Simulation summary

trigonal Ga$_2$AlAs$_3$ (gallium aluminum arsenide) [P3m1] was studied in GW (G0W0@PBE), where its computed E$_g$^dir equals 1.515 eV.
Within PBEsol, trigonal ordered Ga$_{0.5}$Al$_{0.5}$N [P3m1] is found to have a computed E$_g$^dir of 2.839 eV.
Within PBEsol, rhombohedral Mg$_5$Zn$_2$O$_7$ (magnesium zinc oxide) [R$\bar{3}$m] is found to have a computed E$_g$^dir of 3.154 eV.
alumotantite (AlTaO$_4$) (-3% biaxial strain in the (100) plane, other dimensions held) was studied in HSE06@PBE, where its computed E$_g$^dir equals 5.561 eV.
Within HSE06@PBE, Li2NbTaO6 [R-3] is found to have a computed E$_g$^dir of 4.847 eV.
Within HSE06@PBE, tetragonal ordered Hf$_{0.25}$Zr$_{0.75}$O$_2$ [P$\bar{4}$m2] (-1.6% uniaxial strain along [001]) is found to have a computed E$_g$^dir of 6.118 eV.
Within HSE06@PBE, trigonal MgCd$_2$Zn$_3$Se$_6$ (magnesium cadmium zinc selenide) [P31m] (-1.2% uniaxial strain along [1-100]) is found to have a computed E$_g$^dir of 2.142 eV.
Within HSE06@PBE, CdZnTe2 [P-4m2] is found to have a computed E$_g$^dir of 1.454 eV.